Calculated properties

Q: What does DFT (r2SCAN) give for a neutral calcium vacancy defect (VCa) in Pd₄Ca₂As₃ (P6̄2m) (Ca-rich)?
A: The formation energy is 2.87 eV.

Q: What does DFT (r2SCAN) give for a neutral chromium vacancy defect (VCr) in Cr₃AlMn₂S₈ (R3̄m) (Cr-rich)?
A: The formation energy is 5.19 eV.

Q: What does r2SCAN+rVV10 give for a neutral sulfur vacancy defect (VS) in SnCdCu₂Te₂S₂ (Fmm2) (S-rich)?
A: The formation energy is 1.96 eV.

Q: What does r2SCAN+rVV10 give for a neutral copper vacancy defect (VCu) in CuDyBaTe₃ (Cmcm) (Cu-rich)?
A: The formation energy is 0.39 eV.

Task: estimate the DFT (r2SCAN) result for a neutral In vacancy in Heusler LiAg2In (Fm-3m) (In-rich).
Answer: formation energy 1.32 eV

Task: estimate the DFT (r2SCAN) result for a neutral zinc vacancy defect (VZn) in Zn₄Pt₂Pr (P4₂/mnm) (Zn-rich).
Answer: formation energy 1.36 eV

Q: What does DFT (r2SCAN) give for a neutral lanthanum vacancy defect (VLa) in GaAg₃La₄ (Amm2) (La-rich)?
A: The formation energy is 2.17 eV.

Q: What does DFT (r2SCAN) give for a neutral nitrogen vacancy defect (VN) in Ti₄HfN₄ (I4/m) (N-rich)?
A: The formation energy is 3.46 eV.

Task: estimate the DFT (r2SCAN) result for a neutral N vacancy in Hf2AgN (Cmcm) (N-rich).
Answer: formation energy 4.31 eV

Task: estimate the DFT (r2SCAN) result for a neutral nitrogen vacancy defect (VN) in ZrNd₄N₅ (I4) (N-rich).
Answer: formation energy 3.48 eV

Q: What does DFT (r2SCAN) give for a neutral nitrogen vacancy defect (VN) in WScN₃ (R3c) (N-rich)?
A: The formation energy is 2.53 eV.

Task: estimate the hybrid DFT (HSE06) result for a neutral O vacancy in thortveitite-type In2Ge2O7 (C2/m) (O-rich).
Answer: formation energy 3.06 eV

Q: What does DFT (r2SCAN) give for a neutral Nb vacancy in CrNbI6 (R3) (Nb-rich)?
A: The formation energy is 2.92 eV.

Task: estimate the r2SCAN+rVV10 result for a neutral Se vacancy in HgBeSe2 (I-42d) (Se-rich).
Answer: formation energy 2.11 eV

Task: estimate the r2SCAN+rVV10 result for a neutral sulfur vacancy defect (VS) in Zr₄PbS₈ (R3̄m) (S-rich).
Answer: formation energy 3.58 eV

Task: estimate the DFT (r2SCAN) result for a neutral copper vacancy defect (VCu) in CuTi₂ (I4/mmm) (Cu-rich).
Answer: formation energy 1.27 eV

Task: estimate the DFT (r2SCAN) result for a neutral thallium vacancy defect (VTl) in Ga₂TlHo₆ (Immm) (Tl-rich).
Answer: formation energy 2.09 eV

Task: estimate the DFT (r2SCAN) result for a neutral O vacancy in La2IrO6 (P21/c) (O-rich).
Answer: formation energy 2.71 eV

Q: What does r2SCAN+U give for a neutral oxygen vacancy defect (VO) in CoNa₂P₂O₇ (P4̄2₁m) (O-rich)?
A: The formation energy is 4.44 eV.

Q: What does r2SCAN+rVV10 give for a neutral Ge vacancy in GeAs4Se8 (F-43m) (Ge-rich)?
A: The formation energy is 1.58 eV.

Task: estimate the DFT (r2SCAN) result for a neutral S vacancy in Ba2Zr3S8 (C2/m) (S-rich).
Answer: formation energy 3.55 eV

Task: estimate the r2SCAN+rVV10 result for a neutral Te vacancy in NaSn2Te3 (C2/m) (Te-rich).
Answer: formation energy 1.05 eV

Task: estimate the r2SCAN+rVV10 result for a neutral bismuth vacancy defect (VBi) in CuBiTe₂ (P3m1) (Bi-rich).
Answer: formation energy 0.94 eV

Q: What does DFT (r2SCAN) give for a neutral scandium vacancy defect (VSc) in Sc₂SiSe (I4₁/amd) (Sc-rich)?
A: The formation energy is 4.49 eV.

Q: What does r2SCAN+rVV10 give for a neutral bismuth vacancy defect (VBi) in BiAgNa (P6̄m2) (Bi-rich)?
A: The formation energy is 1.74 eV.

Task: estimate the DFT (r2SCAN) result for a neutral S vacancy in Cu2MgIn2S5 (Cm) (S-rich).
Answer: formation energy 2.11 eV

Q: What does r2SCAN+rVV10 give for a neutral cadmium vacancy defect (VCd) in Zn₂Cd₂TeSe₃ (C2) (Cd-rich)?
A: The formation energy is 3.19 eV.

Q: What does DFT (r2SCAN) give for a neutral oxygen vacancy defect (VO) in TiNa₂GeO₅ (P4/nmm) (O-rich)?
A: The formation energy is 4.17 eV.

Task: estimate the DFT (r2SCAN) result for a neutral aluminum vacancy defect (VAl) in Al₂GeSe (I4̄2d) (Al-rich).
Answer: formation energy 2.41 eV

Task: estimate the DFT (r2SCAN) result for a neutral oxygen vacancy defect (VO) in TiGd₂O₅ (Pnma) (O-rich).
Answer: formation energy 5.92 eV

Q: What does DFT (r2SCAN) give for a neutral nitrogen vacancy defect (VN) in TaLaN₃ (P2₁/c) (N-rich)?
A: The formation energy is -0.28 eV.

Q: What does r2SCAN+rVV10 give for a neutral oxygen vacancy defect (VO) in Sc₂Se₂O₁₀Te (P2₁/c) (O-rich)?
A: The formation energy is 1.05 eV.